Task: estimate the r²SCAN+rVV10 result for the reaction Zn-O + CH3OH → Zn-OCH3 + H-O of one molecule with one Zn-O bond in InGaZnO4 (amorphous) (at one 1.97 Å bond picked for a low transition state, with the attacked Zn bonded to 4 O, and the leaving O to 2 Zn and 2 In at angles of 84°, 113° and 166° to the bond, before the molecule comes) (remark: a learned potential made the glass).
Answer: QTAIM charge of the attacked Zn center 1.29 e and q_Bader(leaving O) -1.28 e

Task: estimate the r²SCAN+rVV10 result for the reaction Zn-O + H2 → Zn-H + H-O of one molecule with one Zn-O bond in Zn2SiO4 (amorphous) (representative Zn–O bond of 1.94 Å, attacked Zn 4-coordinated by O, leaving O bonded to 1 Si and 2 Zn at 101° and 134° to the bond, product state) (remark: a learned potential made the glass; other bonds change too; reducing the cations instead may be far more favourable).
Answer: QTAIM charge of the attacked Zn center 1.12 e, q_Bader(leaving O) -1.46 e, QTAIM charge of the molecule's attacking H atom -0.38 e and net atomic charge of the transferred H from Bader analysis 0.65 e